Simulation summary

Q: What does r²SCAN give for In3Pt2PdY2Gd (space group Amm2)?
A: The main component Vzz of the EFG tensor at Pt is 40.9 ×10²¹ V/m² and the electric field gradient asymmetry η at the platinum nucleus is 0.04.

Task: estimate the r²SCAN result for Sn3AgPt4Ca2 (space group P-4m2).
Answer: main component Vzz of the EFG tensor at Ag -0.19 ×10²¹ V/m²

Q: What does r2SCAN+rVV10 give for Ir(111) in contact with LaOBr(001)?
A: The separation between the metal and substrate slabs is 3.10 Å.

Q: What does r²SCAN give for ZnCd2S3 (space group Imm2)?
A: The vibrational free energy at 200 K is 9 meV per atom.

Task: estimate the r2SCAN + spin-orbit coupling result for MnPd5Ga (space group P4/mmm).
Answer: mL(Mn) with spins along the c direction 0.018 μ_B and manganese orbital moment m_orb for S ∥ a 0.016 μ_B

Q: What does r²SCAN give for PdS2O7 (palladium(II) disulfate) (space group P2_1/c) (at 300 K)?
A: The phonon frequency below which 50% of the heat is carried is 41 cm-1.

Task: estimate the r2SCAN with HSE06 band edges result for Ba on Y's site in Ba2YTaO6 (space group Fm-3m) (in the growth that favours it most) (remark: further charges may be stable; The perfect crystal gains by a distortion that a defect or a carrier set off in another calculation, so it is probably unstable at 0 K, and these numbers are for the undistorted form).
Answer: formation energy for EF in the middle of the band gap 0.50 eV

Q: What does r2SCAN+rVV10 with HSE06 band edges give for Zr(10-10) on CsPbF3(100) (remark: this method failed a lab check: a barrier's change between two metals on one substrate)?
A: The Schottky barrier Φn is 1.61 eV.

Task: estimate the r2SCAN + spin-orbit coupling result for hole carriers in CsH2PO2 (cesium hypophosphite) (space group Pnma) (remark: The holes are so heavy that they may hop rather than move in bands, which the calculation assumes).
Answer: maximum power factor divided by relaxation time at 600 K 13 ×10¹⁰ W/(m K² s) and maximum power factor divided by relaxation time at 900 K 12 ×10¹⁰ W/(m K² s)

Q: What does r²SCAN give for Os2EuP2 (space group I4/mmm)?
A: The Os quadrupolar coupling magnitude is 400 MHz, the highest ν_NQR(Os) is 200 MHz and the main component Vzz of the EFG tensor at P is 0.36 ×10²¹ V/m².

Task: estimate the HSE06 result for N substituting for O (N_{O}) in WSc2O6 (space group P4_2/mnm) (site 8j at 0.31 0.31 0.35).
Answer: acceptor ionization energy (0/−) 1.21 eV and (0/−) level's depth below the conduction band minimum 2.72 eV

Q: What does HSE06 + spin-orbit coupling give for hole carriers in CaSr2AsN (space group Imma)?
A: The maximum PF/τ at 300 K with a Seebeck coefficient of at least 100 μV/K in magnitude is 2.7 ×10¹⁰ W/(m K² s) and the maximum PF/τ at 600 K with a Seebeck coefficient of at least 100 μV/K in magnitude is 20 ×10¹⁰ W/(m K² s).

Q: What does r2SCAN + spin-orbit coupling give for holes in SrAg4Sb2 (space group R-3m) (remark: The undoped crystal's own electrons and holes change the coefficient by 10 μV/K or more up to 10²¹ per cm³ at 300 K, up to 10²¹ at 600 K and up to 10²¹ at 900 K, and the second set's often at heavier doping and lower temperature too. Those values, of which some even have their sign reversed, hang on the overlap, and on giving electrons and holes the same relaxation time. r2SCAN can close a real gap. HSE06 gives these bands no gap)?
A: The maximum power factor divided by relaxation time at 600 K is 0.091 ×10¹⁰ W/(m K² s) and the maximum power factor divided by relaxation time at 900 K is 0.24 ×10¹⁰ W/(m K² s).

Task: estimate the r²SCAN result for In4AuRh5 (space group P4/mmm).
Answer: main component Vzz of the EFG tensor at Au 1.19 ×10²¹ V/m², electric field gradient asymmetry η at the gold nucleus 0.00, Au quadrupolar coupling magnitude 15.7 MHz and highest ν_NQR(Au) 7.86 MHz

Task: estimate the r2SCAN+rVV10 result for PdS2O8 (space group C2/m) (at 600 K).
Answer: phonon frequency below which 50% of the heat is carried 81 cm-1

Task: estimate the r2SCAN+rVV10 result for AlAs(100) deposited on GaAs(100), fit 2.
Answer: interface separation work (W_sep) 2.58 J/m2

Task: estimate the r2SCAN with HSE06 band edges result for Nb on Ti's site in Ti(SeO3)2 (space group P21/c) (in the growth that favours it most) (remark: further charges may be stable).
Answer: defect formation energy of the +1 charge state for EF at the valence band edge -2.43 eV and defect formation energy of the 0 charge state for EF at the valence band edge 1.06 eV

Q: What does r2SCAN+rVV10 give for TaAs(001) deposited on Ca2V2O7(100) (remark: this method failed a lab check: work of separation)?
A: The interface separation energy is 0.55 J/m2.

Q: What does HSE06 give for Fr2KZnF6 (space group Fm-3m)?
A: The largest magnitude of the magnetisation integrated over one Zn-centred atomic sphere is 0.29 μ_B and the largest magnitude of the magnetisation integrated over one F-centred atomic sphere is 0.12 μ_B.

Task: estimate the HSE06 result for Nb on Mo's site next to interstitial H in 2H-MoS2 (space group P63/mmc) (remark: shallow levels aren't counted).
Answer: energetically favoured charge state throughout the gap 0 e

Task: estimate the HSE06 + spin-orbit coupling result for BaAl2P2 (space group P21/c).
Answer: thermopower S (undoped, best-conducting direction, 900 K) 42 μV K⁻¹

Task: estimate the r2SCAN+U+rVV10 result for Au2CuF8 (space group P-1).
Answer: Au quadrupolar coupling magnitude 401 MHz and highest ν_NQR(Au) 201 MHz

Q: What does r2SCAN + spin-orbit coupling give for CuLaBaSe3 (space group Cmcm)?
A: The intrinsic conductivity per unit relaxation time (σ/τ) at T = 600 K is 6.6e-06 ×10¹⁸ per Ω m s.

Task: estimate the r2SCAN+rVV10 result for Ag2AuTe2 (space group C2/m).
Answer: luminous transmittance T_lum for a 10 nm thin film 38 %

Q: What does r2SCAN+rVV10 give for NiSb2(010) deposited on NiS(11-20)?
A: The interface separation energy is 0.93 J/m2, the shortest interfacial contact distance is 2.15 Å and the Φ(NiSb2) − Φ(NiS) is -0.84 eV.

Q: What does HSE06 give for Ti3FeS6 (space group R-3)?
A: The calculated bandgap is 0.10 eV.

Task: estimate the HSE06 + spin-orbit coupling result for half-Heusler RhTiSb (space group F-43m).
Answer: intrinsic Seebeck coefficient at 900 K with DOS scattering 665 μV K⁻¹

Task: estimate the HSE06 + spin-orbit coupling result for electron transport in ZnBaGe (space group P6_3/mmc).
Answer: Seebeck coefficient (1e+19 cm⁻³ doping, 900 K) -1 μV K⁻¹ and Seebeck coefficient (1e+20 cm⁻³ doping, 900 K) -5 μV K⁻¹

Task: estimate the r²SCAN result for Al2ZnCa8 (space group C2/m).
Answer: Fermi-level density of states 0.27 per eV per atom

Task: estimate the r²SCAN result for the Mössbauer hyperfine parameters of 193Ir in IrRuFeV (space group Pmmm).
Answer: QS(Ir) 2.50 mm/s, main component Vzz of the EFG tensor at Ir 16.0 ×10²¹ V/m² and electric field gradient asymmetry η at the iridium nucleus 0.31

Task: estimate the r2SCAN with HSE06 band edges result for Ti on Al's site in Al2O3 (space group Pna21) (site 4a at 0.17 0.03 0, in the growth that favours it most).
Answer: formation energy for EF in the middle of the band gap -0.10 eV

Task: estimate the HSE06 + spin-orbit coupling result for Hg2GeSiAs4 (space group I-4).
Answer: σaa/τ at zero doping and T = 300 K 0.054 ×10¹⁸ per Ω m s, σaa/τ at zero doping and T = 600 K 0.41 ×10¹⁸ per Ω m s, σaa/τ at zero doping and T = 900 K 1.1 ×10¹⁸ per Ω m s, intrinsic c-axis conductivity normalised by the relaxation time τ at 300 K 0.10 ×10¹⁸ per Ω m s, intrinsic c-axis conductivity normalised by the relaxation time τ at 600 K 0.64 ×10¹⁸ per Ω m s and intrinsic c-axis conductivity normalised by the relaxation time τ at 900 K 1.5 ×10¹⁸ per Ω m s